Calculated properties

With SevenNet-l3i5 (machine-learned potential), we obtain for Sc2PdCu2 in I4/mmm a volume of 16.4 Å³ per atom. With r2SCAN, we obtain for AsCaMg2P in P3m1 (3/3 superlattice) a volume of 22.4 Å³ per atom. Calculations on Ga2SeS2 in Imm2 with BEEF-vdW yield a volume of 24.0 Å³ per atom. With r2SCAN+D3(BJ), we obtain for Pt5Se6Te4 in P3m1 (at 1.5 GPa) a volume of 21.5 Å³ per atom.